According to r2SCAN meta-GGA, the Cr impurity at the Mo(110)/bcc-Ta(110) coincidence-site-lattice interface (1 solute per 0.63 nm², 9:8 surface unit cell match, twist angle 19.5°, Ta strain 1.1% and 1.1%) (remark: not checked against measurements; an idealized interface, with no sites tried inside the Ta; an atom of the conductor has entered the other material) has a ΔE_seg (free surface) for a solute moving from a bulk Mo substitutional site onto the Mo fracture surface, negative if bound of -0.95 eV. According to r2SCAN meta-GGA, rhodium at the Σ9 (114)[11̄0] symmetric tilt grain boundary in bcc molybdenum (1 solute atom per 0.84 nm²) (remark: not checked against measurements) has an E_seg^FS (substitutional site in bulk Mo → most stable site on either fracture surface, negative = bound) of -1.50 eV. According to r2SCAN meta-GGA, interfacial Mg in the Mo(110)/Ta-TaN(0001) coincidence interface (Ta-terminated TaN, WC structure type) (areal solute density 1/1.05 nm⁻², commensurate 15:14 surface cells, θ = 0.4°, ε(TaN) = 1.4%, -0.7%) (remark: not checked against measurements; an idealized interface, with no sites tried inside the TaN; the host has moments that may be an artifact) has a ΔE_seg (free surface) for a solute moving from a bulk Mo substitutional site onto the Mo fracture surface, negative if bound of -1.28 eV. According to r2SCAN meta-GGA, Mn at the coincidence boundary between Mo (110) and Ti (0001) (1 solute per 1.05 nm², 15:14 surface unit cell match, twist angle 0.4°, Ti strain 1.4% and -0.6%) (remark: not checked against measurements; an idealized interface, with no sites tried inside the Ti; the partner has distorted; the host has moments that may be an artifact) has a ΔE_seg (free surface) for a solute moving from a bulk Mo substitutional site onto the Mo fracture surface, negative if bound of -0.62 eV. At the r2SCAN meta-GGA level, Ca at the Mo(001)/TiN(001) coincidence interface (areal solute density 1/0.79 nm⁻², commensurate 8:9 surface cells, θ = 45°, ε(TiN) = -0.7%, -0.7%) (remark: not checked against measurements; an idealized interface, with no sites tried inside the TiN) shows a ΔE_seg (free surface) for a solute moving from a bulk Mo substitutional site onto the Mo fracture surface, negative if bound of -4.68 eV.